Simulation summary

According to DFT (r2SCAN), orthorhombic Sc₄Se₅Y in Immm has an Y 4d PDOS at EF (states/eV/Y atom) of 0.70, a Sc 3d PDOS at EF (states/eV/Sc atom) of 1.10 and a Se 4p PDOS at EF (states/eV/Se atom) of 0.069.
At the r2SCAN shifted to the HSE06 gap level, RbNa2ZrF8 in P2/m shows a refractive index at 589 nm at 12° to the c axis of 1.38, an index of refraction along b at a wavelength of 589 nm of 1.39 and a refractive index at 589 nm in a direction 13° from the a axis of 1.51.
According to DFT (r2SCAN), triclinic AuF₅Na in P1̄ has an avg. Bader charge (Na) of 0.92 e, an avg. Bader charge (Au) of 1.88 e and an avg. Bader charge (F) of -0.56 e.
At the DFT (r2SCAN) level, monoclinic O₆OsPb₂ in P2₁/c shows a formation energy per atom of -1.1 eV atom⁻¹.